Calculated properties

## HfNb2Mo8(001) slab (No. 12), 20.6 Å film
OFR2 results
density of states within about 0.2 eV of the Fermi level: 0.722 states/eV per atom

## D022 VAl3 (I4/mmm), Li substituting for V, 1 in 9
WC results
density of states within about 0.4 eV of the Fermi level: 0.329 states/eV per atom

## Fe3PtPd2 (Pmmm), neutral Pd vacancy, 36-atom cell, from the pure elements
SOGGA results
remark: doubtful: it includes the strain energy of another functional's geometry
defect formation energy: 2.74 eV

## L12 PtCu3, Pd incorporated on the Pt sublattice (Pd_Pt), 1 in 8
HSE12s results
density of states within about 0.4 eV of the Fermi level: 0.233 states/eV per atom

## ordered Hf0.5Zr0.5Ir2 (No. 216)
r²SCAN results
Poisson's ratio (Hill average): 0.285
longitudinal speed of sound in a polycrystal: 5.117 km/s
transverse speed of sound in a polycrystal: 2.805 km/s
elastic Debye temperature: 364.4 K

## WNbS4 (P-6m2), Re substituting for Nb, 1 in 4
r²SCAN results
remark: doubtful: it includes the strain energy of another functional's geometry
substitution energy: 0.67 eV

## Ba2AuN2 (C2/c), (010) surface, 6.4 Å film
PET-OMat-S (machine-learned potential) results
surface energy: 0.43 J/m²

## SrCa2Au(110) slab (No. 99), 10.6 Å film
LDA results
density of states within about 0.2 eV of the Fermi level: 0.816 states/eV per atom

## wattersite (CrHg5O6)
HSE06 results
remark: doubtful: it includes the strain energy of another functional's geometry
energy of formation: -0.68 eV per atom

## Ta4Nb2C3 (No. 157)
HISS+SOC results
density of states within about 0.4 eV of the Fermi level: 0.171 states/eV per atom

## Mg2NiS2O2 (No. 65)
PET-OMat-S (machine-learned potential) results
volume: 13.8 Å³ per atom

## CsClF2 (No. 166)
r²SCAN results
calculated widest gap near the Fermi level: 4.094 eV
calculated gap between filled and empty levels: 4.094 eV

## Sr3Si2As4(001) slab (No. 15), 12.4 Å film
PBEsol results
surface energy: 0.47 J/m²

## Al2SnWO8 (No. 8), Bi incorporated on the Sn sublattice (Bi_Sn), 1 in 4
mBEEF results
net spin moment of the cell: 1.001 μB
largest spin moment on one atom: 0.222 μB

## LiTi3O6 (R3), neutral Ti vacancy (site 2 of 3), 40-atom cell, from the pure elements
r²SCAN results
defect formation energy: 2.97 eV

## Ruddlesden-Popper Sr2SnO4 (I4/mmm)
r²SCAN results
volume: 14.9 Å³ per atom

## ZrTa3Pt2Ge4 (Cm)
vdW-DF3-opt2 results
energy of formation: -0.41 eV per atom

## L12 TiIr3(311) slab (No. 221), 4.6 Å film
vdW-DF-C09 results
work function: 4.41 eV

## Ag2V3S6Te(10-10) slab (No. 189), 9.4 Å film
PBEsol results
density of states within about 0.2 eV of the Fermi level: 0.466 states/eV per atom

## Co2Pt6Ni (Fmmm)
MACE-MPA-0 (machine-learned potential) results
energy of formation: -0.09 eV per atom

## zinc-blende gallium nitride (No. 216), Au incorporated on the Ga sublattice (Au_Ga), 1 in 16
PBEsol+SOC results
net spin moment of the cell: 1.957 μB
largest spin moment on one atom: 0.503 μB
largest orbital moment on one atom, in size: 0.177 μB

## La3Co2Ni4 (No. 12), Y incorporated on the La sublattice (Y_La) (site 2 of 2), 1 in 9
r²SCAN+rVV10+SOC results
substitution energy: -0.26 eV

## Fe10O11 (No. 2), Co incorporated on the Fe sublattice (Co_Fe) (site 3 of 5), 1 in 20
LDA results
remark: not the ground state; doubtful: it includes the strain energy of another functional's geometry
substitution energy: 0.72 eV

## Zr4Zn6Al3Sn3 (No. 69)
PBEsol results
density of states within about 0.4 eV of the Fermi level: 0.299 states/eV per atom

## manganese monogermanide(10-11) slab (No. 191), 10.8 Å film
r²SCAN+rVV10 results
work function: 4.69 eV

## YHOSe(010) slab (No. 11), 5.9 Å film
r²SCAN results
surface energy: 0.75 J/m²

## ordered BiSbSe1.5Te1.5, two-dimensional (2D) nanosheet
HSE06 results
ionization potential: 5.72 eV

## ordered NaGa0.5Al0.5O2 (No. 82)
MACE-MPA-0 (machine-learned potential) results
elastic constant C44: 59.13 GPa
highest zone-centre vibration of the computed cell: 732.0 cm⁻¹
Poisson's ratio (Hill average): 0.291
longitudinal speed of sound in a polycrystal: 6.101 km/s
transverse speed of sound in a polycrystal: 3.313 km/s
elastic Debye temperature: 465.9 K

## BaIrAlO6(11-20) slab (No. 149), 10.1 Å film
r²SCAN results
electron affinity: 5.67 eV

## ordered Cs0.5K0.5MgSb (No. 99)
PBEsol results
hole mass (harmonic mean over directions): 0.472 m_e
shear modulus (Hill average): 11.98 GPa
Young's modulus (Hill average): 29.79 GPa
elastic constant C11: 50.40 GPa
elastic constant C12: 6.93 GPa
elastic constant C13: 11.70 GPa

## NaMg2AlS4 (No. 121)
OFR2 results
mean electron mass: 0.28 electron masses

## ScAgZn2 (F-43m), (110) surface, 11.3 Å film
r²SCAN+SOC results
remark: doubtful
density of states within about 0.2 eV of the Fermi level: 0.504 states/eV per atom